Simulation summary

compound & space group & case & method & computed band gap [eV] & measured \\
\hline
Au3As & Pm-3m & - & HSE06 hybrid DFT & 1.24 & - \\
AlBAs2 & P-4m2 & - & HSE06 hybrid DFT & 1.31 & - \\
Rh2Co3Ni & C2/m & +2% uniaxial strain along [001] & r²SCAN+rVV10 & 0.00 & - \\
tetra-auricupride (AuCu) & - & uniaxially strained by +2% along [100] & DFT-LDA & 0.00 & - \\
Cd3 Pb1 Se4 & Pm-3m & - & HSEsol & 0.00 & - \\
zinc-blende CdSe & - & +2.4% biaxial strain in (110), no Poisson relaxation & GLLB-SC & 1.17 & unstrained CdSe (sphalerite, F-43m): band gap = 1.7 eV (300 K, direct) \\
Cr1 Nb6 & C2/m & uniaxially strained by -0.5% along [100] & DFT (PBEsol) & 0.00 & - \\
Cd1 Mg1 S2 & R3m & under biaxial strain of +0.75% in the (0001) plane & DFT (PBEsol) & 1.80 & - \\